Simulation summary

WC run on SrVSbO6 (Cm) (remark: doubtful) finished: reciprocal of the direction-averaged inverse hole effective mass = 2.440 mₑ